Computed values

ordered InSe₀.₅S₀.₅, ultrathin sheet
functional: GGA-PBE
remark: doubtful
conduction band minimum below the vacuum level: 4.52 eV

LaYNb₂O₈ (P2), under biaxial strain of -0.75% in the (100) plane
functional: r²SCAN
directionally averaged hole effective mass (harmonic mean): 1.923 m0
ΔE vs. the undeformed cell: 1.339 meV/atom
mean in-plane normal stress in the tension-positive convention: -1.930 GPa

Mo₃Sb₂ (R-3m), pressure: 6 GPa
functional: r²SCAN
electronic density of states near the Fermi level (within about 0.2 eV): 0.662 states/eV per atom

Cs₂S (Fm-3m)
functional: GGA-PBE
modulus of rigidity (Hill average): 5.57 GPa
polycrystalline Young's modulus (Hill): 14.69 GPa
elastic tensor component C11: 25.34 GPa
elastic tensor component C12: 7.57 GPa
elastic tensor component C44: 4.04 GPa

InTe₂ (P-3m1), under biaxial strain of -2% in the (001) plane
functional: PW91
electronic density of states near the Fermi level (within about 0.2 eV): 0.622 states/eV per atom
ΔE vs. the undeformed cell: 4.914 meV/atom
mean in-plane normal stress in the tension-positive convention: -1.397 GPa

InCu₇O₄ (C2/m), under biaxial strain of -2% in the (100) plane
functional: GGA-PBEsol
ΔE vs. the undeformed cell: 1.226 meV/atom
mean in-plane normal stress in the tension-positive convention: -0.670 GPa

ZrNbN2 (P4/mmm)
functional: GGA-PBE
electronic density of states near the Fermi level (within about 0.2 eV): 0.447 states/eV per atom

willemite-II Si3N4 (I-43d), +3% biaxial strain in the (001) plane
functional: GGA-PBE
ΔE vs. the undeformed cell: 19.94 meV/atom
mean in-plane normal stress in the tension-positive convention: 11.05 GPa

AlCd₂ (I4/mmm)
functional: PBE+SOC
calculated energy band gap: 0.00 eV

ScLuO₃ (P3m1)
functional: r²SCAN
directionally averaged hole effective mass (harmonic mean): 0.928 m0

ordered Ge₀.₅Si₀.₅O₂ (I4₁md)
functional: GGA-PBEsol
cell parameter a: 6.096 Å
lattice constant c: 5.576 Å
ρ_calc: 5.280 g cm⁻³
mean NN distance: 1.791 Å
shortest Ge–X distance (X in the first shell): 1.870 Å
longest Ge–neighbour distance in the first coordination sphere: 1.881 Å

HfNb₂TiO₈ (Cmm2), under biaxial strain of +4.5% in the (010) plane
functional: GGA-PBEsol
cell volume per atom: 12.4 Å³ per atom